DFT results

* monoclinic NbTaLu2Se8 (P2, No. 3): LDA (remark: doubtful: the gap is so narrow that the bands may be inverted) directional harmonic mean hole mass ⟨1/mh*⟩⁻¹ 0.269 m₀
* CaHfGeO5 (C2/c): r²SCAN (remark: doubtful) directional harmonic mean hole mass ⟨1/mh*⟩⁻¹ 0.893 m₀
* monoclinic LiNa3Cs2SbAs (Pm, No. 6): r²SCAN directional harmonic mean hole mass ⟨1/mh*⟩⁻¹ 0.857 m₀
* CsMg4P2As (P4/mmm): r²SCAN directional harmonic mean hole mass ⟨1/mh*⟩⁻¹ 1.207 m₀
* orthorhombic TiNa2Rb2Te4 (C222, No. 21): v2-sregTM directional harmonic mean hole mass ⟨1/mh*⟩⁻¹ 0.939 m₀
* CdThBr6 (C2/m): optB86b-vdW directional harmonic mean hole mass ⟨1/mh*⟩⁻¹ 1.722 m₀
* SnSi7C8 (P-4m2): PBEsol (remark: doubtful) directional harmonic mean hole mass ⟨1/mh*⟩⁻¹ 0.854 m₀
* trigonal Al5GaN6 (P31m, No. 157): MVS directional harmonic mean hole mass ⟨1/mh*⟩⁻¹ 0.713 m₀
* tetragonal GaAg2BS4 (I-4, No. 82): r2SCAN+D3(BJ) directional harmonic mean hole mass ⟨1/mh*⟩⁻¹ 0.833 m₀
* orthorhombic Cs3FrI4 (Cmmm, No. 65): TASK (remark: doubtful) directional harmonic mean hole mass ⟨1/mh*⟩⁻¹ 1.790 m₀
* rhombohedral ZnCaSe2 (R-3m, No. 166): r²SCAN directional harmonic mean hole mass ⟨1/mh*⟩⁻¹ 0.415 m₀
* tetragonal MgAs2 (I4_122, No. 98): r2SCAN+rVV10 directional harmonic mean hole mass ⟨1/mh*⟩⁻¹ 0.317 m₀
* Al4P2AsSb (P-4m2): r²SCAN (remark: doubtful) directional harmonic mean hole mass ⟨1/mh*⟩⁻¹ 0.370 m₀
* tetragonal ordered PbS0.8Se0.2 (I4/mmm, No. 139): AM05 (remark: doubtful: the gap is so narrow that the bands may be inverted) directional harmonic mean hole mass ⟨1/mh*⟩⁻¹ 0.113 m₀
* Rb5InC2O6F2 (Pm): HSE06 (remark: doubtful) directional harmonic mean hole mass ⟨1/mh*⟩⁻¹ 2.132 m₀
* monoclinic Zr2HfO6 (Cm, No. 8): MVS (remark: doubtful) directional harmonic mean hole mass ⟨1/mh*⟩⁻¹ 2.017 m₀